{"compound": "Zr3Be4B4", "space_group": "I4/mmm, #139", "method": "r2SCAN meta-GGA", "density [g/cm³]": 5.04, "energy above competing phases [meV/atom]": 182, "cohesive energy [eV/atom]": 5.71, "states at Fermi level [per eV per atom]": 0.39}
{"compound": "AgBi2SbO6", "space_group": "Pbcn, #60", "method": "r2SCAN+rVV10", "volume [Å³ per atom]": 14.8}
{"compound": "Cd3InCr8AsSe3S12", "space_group": "P1", "system": "(1-10) surface", "method": "r2SCAN meta-GGA", "remark": "may be polar", "surface energy [J/m²]": 0.72}
{"compound": "MgSO4·5H2O", "space_group": "P-1", "method": "r2SCAN+rVV10", "volume [Å³ per atom]": 8.3}
{"compound": "Fe9Ge", "space_group": "C2", "system": "(100) surface", "method": "r2SCAN meta-GGA", "surface energy [J/m²]": 1.99}
{"compound": "FeScTaO5", "space_group": "P4/nmm, #129", "method": "r2SCAN+U", "largest atomic moment [μB]": 3.35, "magnetisation [T]": 0.00, "lead of parallel spins over the best other order [meV per magnetic atom]": -3}
{"compound": "MgHgGe", "space_group": "Pnma, #62", "method": "r2SCAN+rVV10", "volume [Å³ per atom]": 20.8}
{"compound": "ZnGeO2", "space_group": "Pc, #7", "method": "r2SCAN meta-GGA", "magnetic moment [μB per atom]": 0.00}
{"compound": "La3Nb5Se13", "space_group": "C2/m, #12", "system": "NSP calculation", "method": "r2SCAN+rVV10", "formation energy [eV per atom]": -1.53}
{"compound": "Ti4Si", "space_group": "Fmmm, #69", "method": "r2SCAN meta-GGA", "formation energy [eV per atom]": -0.39}
{"compound": "Ba2Fe3IrAs4", "space_group": "Ibam", "method": "r2SCAN meta-GGA", "density [g/cm³]": 7.30, "energy above competing phases [meV/atom]": 28, "cohesive energy [eV/atom]": 4.35, "states at Fermi level [per eV per atom]": 0.26}
{"compound": "Au2ScRuO6", "space_group": "C2, #5", "method": "r2SCAN meta-GGA", "magnetic moment [μB per atom]": 0.01}
{"compound": "AcCrGe3", "space_group": "P6_3/mmc, #194", "method": "r2SCAN meta-GGA", "density [g/cm³]": 7.81, "energy above competing phases [meV/atom]": -4, "cohesive energy [eV/atom]": 4.16, "states at Fermi level [per eV per atom]": 0.33}
{"compound": "SrSn2As2", "space_group": "R-3m, #166", "method": "r2SCAN meta-GGA", "magnetic moment [μB per atom]": 0.00}
{"compound": "CaCdVO3Te", "space_group": "P2_1/m, #11", "method": "r2SCAN meta-GGA", "volume [Å³ per atom]": 19.9}
{"compound": "bornhardtite (tricobalt tetraselenide)", "method": "r2SCAN meta-GGA", "remark": "the magnetic order is undecided", "largest atomic moment [μB]": 2.04, "magnetisation [T]": 0.00}
{"compound": "SrBiFe3O7", "space_group": "P21", "method": "r2SCAN+U", "shear modulus [GPa]": 28, "Young's modulus [GPa]": 75}
{"compound": "CuNbN2", "space_group": "R-3m, #166", "system": "(01-12) surface plane", "method": "r2SCAN meta-GGA", "ionization energy [eV]": 4.96}
{"compound": "YMo5", "space_group": "Cmcm, #63", "method": "r2SCAN meta-GGA", "magnetic moment [μB per atom]": 0.01}
{"compound": "ordered In0.5Al1.5O3", "space_group": "Pnma, #62", "method": "HSE06 hybrid DFT", "computed band gap [eV]": 4.93}
{"compound": "boron diselenide (BSe2)", "space_group": "Pnma, #62", "system": "(001) surface plane", "method": "r2SCAN meta-GGA", "ionization energy [eV]": 5.54}
{"compound": "Ta6PdC5", "space_group": "P6_3/mmc, #194", "method": "r2SCAN meta-GGA", "shear modulus [GPa]": 147.9, "Young's modulus [GPa]": 380}
{"compound": "ThGaSi", "space_group": "P-4m2, #115", "method": "r2SCAN meta-GGA", "magnetic moment [μB per atom]": 0.00}
{"compound": "Co5Ni2", "space_group": "C2/m, #12", "system": "(31-1) surface plane", "method": "r2SCAN meta-GGA", "work function [eV]": 5.00}
{"compound": "PdNbO4", "space_group": "I4_1md, #109", "method": "r2SCAN meta-GGA", "volume [Å³ per atom]": 11.7}
{"compound": "Ni16O15(OH)2", "space_group": "P-1", "method": "r2SCAN+U+rVV10", "formation energy [eV per atom]": -1.18}
{"compound": "Ca5Bi6NiO12Cl6", "space_group": "Amm2, #38", "method": "HSE06 hybrid DFT", "computed least direct gap [eV]": 3.76}
{"compound": "TaMoO", "space_group": "P4/mmm, #123", "method": "r2SCAN meta-GGA", "volume [Å³ per atom]": 12.8}
{"compound": "Fe4Pt", "space_group": "R-3m, #166", "method": "r2SCAN meta-GGA", "shear modulus [GPa]": 80, "Young's modulus [GPa]": 210}
{"compound": "Au2ZrTiO5", "space_group": "P-1, #2", "method": "r2SCAN+U", "volume [Å³ per atom]": 14.0}
{"compound": "Co4Pd12S7", "space_group": "I-43m, #217", "system": "(110) surface plane", "method": "r2SCAN meta-GGA", "surface energy [J/m²]": 0.60}
{"compound": "Sc4ZrV2Fe8", "space_group": "I4_1/a, #88", "method": "r2SCAN meta-GGA", "shear modulus [GPa]": 65, "Young's modulus [GPa]": 162}